Computed values

With r2SCAN, on the structure from r2SCANh, of the electrons alone, at long wavelengths, we obtain for ZnMo<sub>3</sub>Te<sub>4</sub> (P1) a refractive index in r2SCAN of 4.223 and a birefringence in r2SCAN of 0.295. With phonons alone in r2SCAN, at 300 K, we obtain for LiTi<sub>3</sub>N<sub>4</sub> (C2/m) (spin-orbit: if heavy) a phonon-limited resistivity at 300 K of 30.40 μΩ cm and a mean free path of electrons at 300 K in r2SCAN, with any correction for spin-orbit coupling of 6.9 nm. Calculations on the (100) surface plane of LuAu<sub>2</sub>ScSe<sub>2</sub>S<sub>2</sub> (Pmc2<sub>1</sub>) with r2SCAN yield a surface energy of 0.59 J/m². With r2SCAN+rVV10, we obtain for TiNb<sub>3</sub>Te<sub>3</sub>I<sub>5</sub> (R3m) a volume of 29.4 Å³ per atom. With r2SCAN, we obtain for the (110) surface plane of cesium tantalate (CsTaO<sub>3</sub>) (Pbcm) a surface energy of 0.25 J/m². Calculations on Sb3Te4 (R-3m) with r2SCAN yield a spin polarisation of the current, negative for the minority spin of 0.00 %, a lowest plasma frequency of any direction of 4.28 eV, a highest plasma frequency of any direction of 5.98 eV, a resistivity times mean free path of 15.3 10⁻¹⁶ Ω m², a resistivity times mean free path, along the best axis of 13.1 10⁻¹⁶ Ω m² and a resistivity times mean free path, along the worst axis of 22.6 10⁻¹⁶ Ω m². With r2SCAN+U, we obtain for CuMgF<sub>4</sub> (C2/m) a largest atomic moment of 0.82 μB, a magnetisation of 0.00 T and a lead of parallel spins over the best other order of -1.1 meV per magnetic atom. With DD-RSH-CAM with spin-orbit coupling, we obtain for NH<sub>4</sub>Na<sub>2</sub>Tl<sub>3</sub>Be<sub>2</sub>InAlF<sub>14</sub> (P1) a calculated band gap of 6.38 eV. With PBEsol, we obtain for C40 NbSi2 (P6222) a density of 5.74 g/cm³, an energy above competing phases of -231 meV/atom and a states at Fermi level of 0.38 per eV per atom. When it is measured, the density is 5.6 g/cm³ (hexagonal). With r2SCAN+U, we obtain for the (100) surface plane of inverse trirutile Cr<sub>2</sub>WO<sub>6</sub> (P4<sub>2</sub>/mnm) a surface energy of 1.55 J/m². With r2SCAN+U+rVV10, we obtain for the (110) surface plane of MnZrF<sub>6</sub>·5H<sub>2</sub>O (C2) a surface energy of 0.40 J/m². With r2SCAN+rVV10, we obtain for the (2-1-13) surface of Sn3GeO4 (R3) a surface energy of 0.56 J/m². Calculations on TcC (Pm-3m) with r2SCAN yield an energy of formation of 0.61 eV per atom. Calculations on SnBrF (Pna2<sub>1</sub>) with r2SCAN yield a shear modulus of 8 GPa and a Young's modulus of 19 GPa. With r2SCAN, we obtain for the (210) surface plane of NbNiOs (Pnma) (nonmagnetic calculation) a surface energy of 2.54 J/m². With r2SCAN+rVV10, we obtain for Fe<sub>2</sub>RuS<sub>6</sub> (P-3) a shear modulus of 140 GPa and a Young's modulus of 329 GPa. Calculations on PrNi<sub>2</sub>B<sub>2</sub>C (I4/mmm) with r2SCAN, with independent particles yield a film's extinction coefficient k at 365 nm of 2.30 and a film's refractive index n at 365 nm of 1.84. Calculations on the (11-1) surface of patronite VS4 (C2/c) with r2SCAN+rVV10 yield an ionization potential of 5.30 eV. Calculations on TiMnB<sub>4</sub> (P6/mmm) with r2SCAN yield a largest atomic moment of 2.82 μB, a magnetisation of 0.00 T, a size of the spin polarisation at Fermi level of 0.00 % and a lead of parallel spins over the best other order of -13 meV per magnetic atom. Calculations on Cd<sub>2</sub>ZnBr<sub>6</sub> (P-31m) with Meep, on r2SCAN with the gap of HSE06 yield a wire-grid extinction ratio at 193 nm of 35.1 dB and a wire-grid transmittance at 193 nm of 24 %. Calculations on Be<sub>3</sub>Si<sub>2</sub> (P-3) with r2SCAN yield a states at Fermi level of 0.112 per eV per atom. Calculations on cinnabar-type HgSe (P3121) (temperature: 600, bands: hse06, carriers: electrons, doping: 19) with r2SCAN's bands fitted to HSE06's (with spin-orbit coupling) yield a band gap of the bands used, in HSE06 with spin-orbit coupling of 1.40 eV. With r2SCAN, we obtain for Sc2TcAu (Fm-3m) a shear modulus of 56 GPa and a Young's modulus of 147 GPa. Calculations on Nb<sub>2</sub>ON<sub>2</sub>F (Fmmm) with r2SCAN yield a density of 5.06 g/cm³, an energy above competing phases of 59 meV/atom, a cohesive energy of 6.34 eV/atom and a states at Fermi level of 0.23 per eV per atom.